Y3Sc7Rh4 [C2/m] by r2SCAN -> average volume per atom 22.3 A^3/atom
LaPd5Ga7 [Imm2] by r2SCAN -> average Bader volume per La atom 20.9 Å3, average Bader volume per Pd atom 18.1 Å3, average Bader volume per Ga atom 15.2 Å3